First-principles data

triclinic C₆H₈Br₄Hg₂N₂ [#2] by rVV10 -> formation enthalpy -0.28 eV per atom
cubic CoPt₇ [#225] by TM (remark: doubtful: it includes the strain energy of another functional's geometry) -> formation enthalpy -0.04 eV per atom
tetragonal Ir₅Pt₃ [#119] by DFT (PBEsol) -> formation enthalpy 0.09 eV per atom
tetragonal MgY₃Ga₂ [#123] by r2SCAN+rVV10 (remark: doubtful: it includes the strain energy of another functional's geometry) -> formation enthalpy -0.51 eV per atom
orthorhombic Ti₂Zn₃Al₃ [#47] by MACE-MPA-0 (machine-learned potential) -> formation enthalpy -0.36 eV per atom
tetragonal WCo₃Al₂ [#123] by DFT-LDA -> formation enthalpy -0.47 eV per atom
triclinic In₅As₂P₂Sb [#1], P1 order with 56% unlike pairs by hybrid DFT (HSE06) -> formation enthalpy -0.31 eV per atom
Ge2PbC2 [Ima2] by PET-MAD-S 1.6 (machine-learned potential) -> formation enthalpy 0.76 eV per atom